| crystal | space group | theory | electron-phonon resistivity at 300 K [uOhm cm] |
|---|---|---|---|
| Pd₅In | P6̄2m | r2SCAN | 9.1 |
| Hf₂ZrCN₂ | I4mm | PBEsol | 11.9 |